Computed values

Within a mean-field microkinetic model on rev-vdW-DF2 (worse than guessing on published processes), three-step thermal ALD of MoSi2 (MoF6 pulse, then SiCl4 pulse, then H2 pulse) on Si-terminated hexagonal MoSi2(10-11) (doses: 10 Pa for 2 s then 100 Pa for 10 s then 100 Pa for 10 s, with 5 s purges) (remark: this model missed its lab check; saturation is unsure, as dense layers rebuild the surface; no growth of MoSi2; that may be false, as this functional puts deposition too far uphill) is found to have a net Mo loading per cycle at T = 100 °C of 0.00 atoms/nm², a net Si loading per cycle at T = 100 °C of 0.00 atoms/nm², a net Mo loading per cycle at T = 200 °C of 0.00 atoms/nm², a net Si loading per cycle at T = 200 °C of -0.021 atoms/nm², a net Mo loading per cycle at T = 300 °C of 0.046 atoms/nm² and a net Si loading per cycle at T = 300 °C of 0.00 atoms/nm².